Computed values

Au7Cu2 in P-31m by EAM (force field) => bulk modulus 162 GPa
Nb3TaHf2C4 in C2 by DFT (PBEsol) => bulk modulus 220 GPa
CdZnO4 in P2_1/c by DFT (PBEsol) => bulk modulus 137 GPa
Mg3Ca3Ge2O2 in Fmm2 by DFT (PBEsol) => bulk modulus 66 GPa
AlZn2LiO4 in I-42m by PET-MAD-S 1.6 (machine-learned potential) => bulk modulus 123 GPa
KBeP in P-6m2 by DFT (PBEsol) => bulk modulus 48 GPa
WTa2Si6 in C222 by DFT (PBEsol) => bulk modulus 208 GPa
NiSc2La in P4/mmm by DFT (PBEsol) => bulk modulus 59 GPa
LaAuS2 in Pnnm by DFT (PBEsol) => bulk modulus 53 GPa
ZrCuGe in P63/mmc by PET-OMat-S (machine-learned potential) => bulk modulus 124 GPa
GaIn3As3Sb in Cm by DFT (PBEsol) => bulk modulus 55 GPa
MgFe2Y3 in P4/mmm by PET-OMat-S (machine-learned potential) => bulk modulus 44 GPa